Calculated properties

r2SCAN+rVV10 gives the reaction OMe* → H2C=O* + H* (ligand's decomposition on a metal; following MeOH → OMe* + H) on bare Pt(111) surface (1.07 nm² simulation cell) (remark: its electronic state is in doubt) a Bader partial charge of the reacting carbon atom at the transition state of 0.82 e, a Bader partial charge of the reacting oxygen atom at the transition state of -1.07 e and a Bader partial charge of the reacting hydrogen atom at the transition state of -0.03 e.